First-principles data

Compound  Space group  Functional  Electron effective mass [m_0]
RbMg4Bi2As  P4/mmm  r²SCAN+rVV10  0.23